Simulation summary

Calculations on the reaction Si(NCO)4 → Si(NCO)3* + NCO* at a full inhibitor layer of aniline (bound by aniline → C6H6N* + ½ H2; 2.6 per nm²) on bare Mo(110) (1.54 nm² cell, gas at 10 Pa) with transition-state theory on rev-vdW-DF2//r2SCAN+rVV10 (remark: not checked against measurements; an unconfirmed saddle; with estimated vibrations) yield a log k (base 10, k in s⁻¹) for the surface reaction from the adsorbed state at 250 °C of -7.4.
Calculations on the reaction Ta(NtBu)(NMe2)3 → Ta(NtBu)(NMe2)2* + NMe2* (Ta(NtBu)(NMe2)3 = (tert-butylimido)tris(dimethylamido)tantalum) at a full inhibitor layer of butanethiol (bound by BuSH → C4H9S* + ½ H2; 5.7 per nm²), less one molecule per cell, on clean Ru(0001) surface (supercell area 1.57 nm², p_gas = 10 Pa) with transition-state theory on rev-vdW-DF2//r2SCAN+rVV10 (remark: not checked against measurements; a structure isn't fully relaxed; from a constrained structure, not a true saddle; with estimated vibrations) yield a log k (base 10, k in s⁻¹) for the surface reaction from the adsorbed state at 250 °C of -44.8.
Calculations on the reaction CoCp2 → Co(C5H5)* + C5H5* (CoCp2 = bis(cyclopentadienyl)cobalt) on a-HfO2 (6.7 OH/nm²) (supercell area 1.19 nm², p_gas = 10 Pa) with transition-state theory on rev-vdW-DF2//r2SCAN+rVV10 (remark: this method missed its lab check on sticking probabilities; a lower path may exist; a spin crossing wasn't calculated; a structure isn't fully relaxed; its electronic state is in doubt; one patch of a glass that a learned potential made; the path was followed in a higher electronic state; the saddle covers only part of the step; with estimated vibrations) yield a log k (base 10, k in s⁻¹) for the surface reaction from the adsorbed state at 250 °C of -7.4.
Calculations on the reaction Ta(NtBu)(NMe2)3 → Ta(NtBu)(NMe2)2* + NMe2* (Ta(NtBu)(NMe2)3 = (tert-butylimido)tris(dimethylamido)tantalum) at a full inhibitor layer of aniline (bound by aniline → C6H6N* + ½ H2; 2.7 per nm²) on bare W(110) (1.48 nm² cell, gas at 10 Pa) with transition-state theory on optB88-vdW//r2SCAN+rVV10 (remark: not checked against measurements; the inhibitors move aside, over an unknown barrier; with estimated vibrations) yield a log k (base 10, k in s⁻¹) for the surface reaction from the adsorbed state at 250 °C of -6.6.
With transition-state theory on optB88-vdW//r2SCAN+rVV10, we obtain for the reaction Ru(cymene)(chd) → C16H21Ru* + H* (by C-H scission; Ru(cymene)(chd) = (1,3-cyclohexadiene)(p-cymene)ruthenium) on O-terminated TiN(111) with 1 ML O on the sites of the next N layer and H on 1/3 of the O atoms (supercell area 0.93 nm², p_gas = 10 Pa) (remark: r2SCAN+rVV10 missed its lab check on sticking probabilities; crowded by its periodic images; with estimated vibrations) a log k (base 10, k in s⁻¹) for the surface reaction from the adsorbed state at 250 °C of -14.6.
With transition-state theory on HSE06-D3(BJ)//r2SCAN+rVV10, we obtain for the reaction [C8H11O2Si]* + Mo(CO)6 → [C8H11O2Si]Mo(CO)5* + CO at a full inhibitor layer of trimethoxy(phenyl)silane (bound by SiPh(OMe)3 + H* → SiC8H11O2* + CH4O; 1.8 per nm²), less one molecule per cell, on a-Al2O3 (7.2 OH/nm²) (supercell area 1.11 nm², p_gas = 10 Pa) (remark: not checked against measurements; one patch of a glass that a learned potential made; the slab has a lower form; with estimated vibrations) a log k (base 10, k in s⁻¹) for the surface reaction from the adsorbed state at 250 °C of -2.7.
Calculations on the reaction O-[C3H9Si]* + CoCp(CO)2 → O-Co(CO)2* + [C3H9Si]C5H5 (CoCp(CO)2 = dicarbonyl(cyclopentadienyl)cobalt) at a full inhibitor layer of (dimethylamino)trimethylsilane (bound by SiMe3(NMe2) + H* → SiC3H9* + C2H7N; 2.8 per nm²), less one molecule per cell, on a-SiO2 (4.1 OH/nm²) (supercell area 1.45 nm², p_gas = 10 Pa) with transition-state theory on optB88-vdW//r2SCAN+rVV10 (remark: not checked against measurements; from a constrained structure, not a true saddle; one patch of a glass that a learned potential made; the slab has a lower form; with estimated vibrations) yield a log k (base 10, k in s⁻¹) for the surface reaction from the adsorbed state at 250 °C of -26.8.
Calculations on the reaction Ru(tmm)(CO)3 → Ru(tmm)(CO)2* + CO (Ru(tmm)(CO)3 = tricarbonyl(trimethylenemethane)ruthenium) at a full inhibitor layer of ethanol (bound by EtOH + OH* → C2H5O* + H2O; 5.7 per nm²) on wurtzite-structure (B4) CoO(0001) with 5.7 bridging OH per nm², standing in for the native oxide of cobalt (supercell area 1.40 nm², p_gas = 10 Pa) with transition-state theory on HSE06-D3(BJ)//r2SCAN+rVV10 (remark: not checked against measurements; from a constrained structure, not a true saddle; the inhibitors move aside, over an unknown barrier; with estimated vibrations) yield a log k (base 10, k in s⁻¹) for the surface reaction from the adsorbed state at 250 °C of -39.5.
With transition-state theory on optB88-vdW//r2SCAN+rVV10, we obtain for the reaction HfCl4 → HfCl3* + Cl* at a full inhibitor layer of ethanol (bound by EtOH → C2H5O* + ½ H2; 5.4 per nm²), less one molecule per cell, on clean Co(0001) surface (supercell area 1.47 nm², p_gas = 10 Pa) (remark: not checked against measurements; from a constrained structure, not a true saddle; the inhibitors move aside, over an unknown barrier; the reference layer relaxed to a lower form; the top may be a constrained point on the way into the layer; with estimated vibrations) a log k (base 10, k in s⁻¹) for the surface reaction from the adsorbed state at 250 °C of 7.9.
Calculations on the reaction Ru(tmm)(CO)3 → Ru(tmm)(CO)2* + CO (Ru(tmm)(CO)3 = tricarbonyl(trimethylenemethane)ruthenium) at a full inhibitor layer of butylphosphonic acid (bound by BuPO3H2 + OH* → PC4H10O3* + H2O; 3.4 per nm²), less one molecule per cell, on amorphous MoO3 with 4.1 OH/nm² (model of the native oxide on Mo) (supercell area 1.46 nm², p_gas = 10 Pa) with transition-state theory on rev-vdW-DF2//r2SCAN+rVV10 (remark: not checked against measurements; a structure isn't fully relaxed; from a constrained structure, not a true saddle; one patch of a glass that a learned potential made; the reference layer relaxed to a lower form; with estimated vibrations) yield a log k (base 10, k in s⁻¹) for the surface reaction from the adsorbed state at 250 °C of -8.9.
With transition-state theory on HSE06-D3(BJ)//r2SCAN+rVV10, we obtain for the reaction N-H* + Ru(tmm)(CO)3 → N-Ru(CO)3(tmm·H)* (Ru(tmm)(CO)3 = tricarbonyl(trimethylenemethane)ruthenium) at a full inhibitor layer of octylphosphonic acid (bound by OctPO3H2 + NH2* → PC8H18O3* + NH3; 4.3 per nm²), less one molecule per cell, on a-Si3N4 with 4.3 NH2/nm² and 4.3 NH/nm² (supercell area 1.16 nm², p_gas = 10 Pa) (remark: not checked against measurements; a lower path may exist; energies may be too low, as the slab itself rearranged; from a constrained structure, not a true saddle; its edge-sharing tetrahedra may be unusually reactive; one patch of a glass that a learned potential made; the reference layer relaxed to a lower form; the slab has a lower form; with estimated vibrations) a log k (base 10, k in s⁻¹) for the surface reaction from the adsorbed state at 250 °C of -43.8.
Calculations on the reaction RuCpEt(CO)2 → Ru(C5H5)(CO)2* + Et* (RuCpEt(CO)2 = dicarbonyl(cyclopentadienyl)(ethyl)ruthenium) on disordered RuO2 layer on Ru(0001), with 3.8 OH per nm² (a model of ruthenium's native oxide) (1.57 nm² cell, gas at 10 Pa) with transition-state theory on rev-vdW-DF2//r2SCAN+rVV10 (remark: this method missed its lab check on sticking probabilities; its electronic state is in doubt; one patch of a glass that a learned potential made; with estimated vibrations) yield a log k (base 10, k in s⁻¹) for the surface reaction from the adsorbed state at 250 °C of 6.0.
Calculations on the reaction [C6H6N]* + Ir(MeCp)(chd) → MeCp* + [C6H6N]Ir(chd) (Ir(MeCp)(chd) = (1,3-cyclohexadiene)(methylcyclopentadienyl)iridium) at a full inhibitor layer of aniline (bound by aniline → C6H6N* + ½ H2; 5.4 per nm²) on clean Cu(111) surface (supercell area 1.48 nm², p_gas = 10 Pa) with transition-state theory on optB88-vdW//r2SCAN+rVV10 (remark: not checked against measurements; a surface atom is drawn up, over an unknown barrier; an inhibitor lifts off the surface, over an unknown barrier; from a constrained structure, not a true saddle; with estimated vibrations) yield a log k (base 10, k in s⁻¹) for the surface reaction from the adsorbed state at 250 °C of -15.5.
With transition-state theory on HSE06-D3(BJ)//r2SCAN+rVV10, we obtain for the reaction O-H* + Hf(NMe2)4 → O-Hf(NMe2)3* + HNMe2 (Hf(NMe2)4 = tetrakis(dimethylamido)hafnium) at a full inhibitor layer of (dimethylamino)trimethylsilane (bound by SiMe3(NMe2) + H* → SiC3H9* + C2H7N; 2.8 per nm²) on hydroxylated (0001) face of hexagonal wurtzite ZnO with OH in bridging positions at 5.6 groups per nm² (supercell area 1.44 nm², p_gas = 10 Pa) (remark: not checked against measurements; the polar slab has an unscreened field; with estimated vibrations) a log k (base 10, k in s⁻¹) for the surface reaction from the adsorbed state at 250 °C of -21.5.
Calculations on the reaction N-H* + Hf(NMe2)4 → N-Hf(NMe2)3* + HNMe2 (Hf(NMe2)4 = tetrakis(dimethylamido)hafnium) at a full inhibitor layer of (dimethylamino)trimethylsilane (bound by SiMe3(NMe2) + H* → SiC3H9* + C2H7N; 2.5 per nm²), less one molecule per cell, on amorphous Si2N2O substrate exposing 1.7 NH2, 3.4 OH and 3.4 NH sites per square nanometer (supercell area 1.18 nm², p_gas = 10 Pa) with transition-state theory on ωB97M-V//r2SCAN+rVV10 (remark: not checked against measurements; its edge-sharing tetrahedra may be unusually reactive; one patch of a glass that a learned potential made; the slab has a lower form; with estimated vibrations) yield a log k (base 10, k in s⁻¹) for the surface reaction from the adsorbed state at 250 °C of -7.3.
With transition-state theory on HSE06-D3(BJ)//r2SCAN+rVV10, we obtain for the reaction Ru(acac)2(CO)2 → Ru(acac)(CO)2* + acac* (opening one of the surface's Si-Si bonds; Ru(acac)2(CO)2 = bis(acetylacetonato)dicarbonylruthenium) on Si(100)-(2×1):H with one H per dimer atom (supercell area 2.36 nm², p_gas = 10 Pa) (remark: r2SCAN+rVV10 missed its lab check on sticking probabilities; a higher saddle may lie on the way; a lower path may exist; the saddle may be that of another motion; with estimated vibrations) a log k (base 10, k in s⁻¹) for the surface reaction from the adsorbed state at 250 °C of -2.8.
With transition-state theory on rev-vdW-DF2//r2SCAN+rVV10, we obtain for the reaction Ru(acac)2(CO)2 → RuC12H14O6* (in which its C bonds to the surface's O; Ru(acac)2(CO)2 = bis(acetylacetonato)dicarbonylruthenium) on hydroxylated monoclinic ZrO2 (-111) surface with a bridging OH density of 4.5 nm⁻² (supercell area 1.33 nm², p_gas = 10 Pa) (remark: this method missed its lab check on sticking probabilities; crowded by its periodic images; includes a rearrangement of the surface; the adsorbed molecule has a nearly broken bond; the saddle may be that of another motion; with estimated vibrations) a log k (base 10, k in s⁻¹) for the surface reaction from the adsorbed state at 250 °C of -12.0.
Calculations on the reaction Ge-H* + RuCp2 → Ge-Ru(C5H5)* + CpH (RuCp2 = bis(cyclopentadienyl)ruthenium) on H-covered Si0.5Ge0.5(100)-(2×1) in which both atoms of every dimer carry one H each (supercell area 1.22 nm², p_gas = 10 Pa) with transition-state theory on HSE06-D3(BJ)//r2SCAN+rVV10 (remark: r2SCAN+rVV10 missed its lab check on sticking probabilities; one random arrangement of the alloy; with estimated vibrations) yield a log k (base 10, k in s⁻¹) for the surface reaction from the adsorbed state at 250 °C of -5.5.